r2SCAN+rVV10 gives wurtzite Zn0.67Mg0.33O with 8.33% of the anions replaced by Se (relaxed lattice parameters and positions (zero stress), one Zn32Mg16O44Se4 SQS, no configurational averaging) (remark: not checked against measurements) a κ_⊥ (static, perpendicular to c, fixed strain) of 7.91 and a clamped static relative permittivity along the c axis of 9.15.
r2SCAN gives wurtzite Al0.75Sc0.25N doped with 8.33% B on the cation sites ((0001) growth plane, +1% biaxial strain, disorder represented by a single quasi-random Al32Sc12B4N48 supercell) (remark: not checked against measurements) a κ_⊥ (static, perpendicular to c, fixed strain) of 9.81 and a clamped static relative permittivity along the c axis of 12.71.
r2SCAN gives wurtzite Al0.83Sc0.17N doped with 2.08% Y on the cation sites (relaxed lattice parameters and positions (zero stress), one Al39Sc8YN48 SQS, no configurational averaging) a κ_⊥ (static, perpendicular to c, fixed strain) of 8.83 and a clamped static relative permittivity along the c axis of 11.03.
r2SCAN predicts that wurtzite GaN with Dy on 4.17% of the cation sites (stress-free, one quasi-random Ga46Dy2N48 cell) (remark: not checked against measurements) has a κ_⊥ (static, perpendicular to c, fixed strain) of 9.89 and a clamped static relative permittivity along the c axis of 11.01.
LDA predicts that wurtzite-type AlN with La substituting 25% of the cations in c-axis-oriented columns (no applied stress or strain, modeled with an Al36La12N48 cell) has a κ_⊥ (static, perpendicular to c, fixed strain) of 14.28 and a clamped static relative permittivity along the c axis of 14.83.
PBEsol gives wurtzite Ga0.75Sc0.25N doped with 8.33% La on the cation sites (relaxed lattice parameters and positions (zero stress), one Ga32Sc12La4N48 SQS, no configurational averaging) (remark: not checked against measurements) a κ_⊥ (static, perpendicular to c, fixed strain) of 12.62 and a clamped static relative permittivity along the c axis of 16.09.
HSE06 predicts that wurtzite-type AlN with Sc substituting 50% of the cations in c-axis-oriented columns (no applied stress or strain, modeled with an Al24Sc24N48 cell) has a κ_⊥ (static, perpendicular to c, fixed strain) of 9.93 and a clamped static relative permittivity along the c axis of 16.01.
LDA predicts that wurtzite AlN alloyed with Sc at 41.7% of cation sites, where Sc-containing and Sc-free basal cation planes alternate (no applied stress or strain, modeled with an Al28Sc20N48 cell) has a κ_⊥ (static, perpendicular to c, fixed strain) of 10.44 and a clamped static relative permittivity along the c axis of 12.74.